Computed values

PBEsol + Boltzmann transport gives YCoSi2 (Cmcm) (remark: the same calculation in r2SCAN missed its lab check) an electron mean free path at 295 K, as ρλ over the phonon-limited resistivity (along a) of 5.39 nm, an electron mean free path at 295 K, as ρλ over the phonon-limited resistivity (along b) of 4.45 nm, an electron mean free path at 295 K, as ρλ over the phonon-limited resistivity (along c) of 5.49 nm, a current-weighted electron mean free path at 295 K (along a) of 5.97 nm, a current-weighted electron mean free path at 295 K (along b) of 4.68 nm and a current-weighted electron mean free path at 295 K (along c) of 5.98 nm.
r2SCAN + Boltzmann transport predicts that molybdenum monoboride (I4_1/amd) (remark: this method missed its lab check) has an electron mean free path at 295 K, as ρλ over the phonon-limited resistivity (along a) of 7.69 nm, an electron mean free path at 295 K, as ρλ over the phonon-limited resistivity (along c) of 8.57 nm, a current-weighted electron mean free path at 295 K (along a) of 8.35 nm and a current-weighted electron mean free path at 295 K (along c) of 9.06 nm.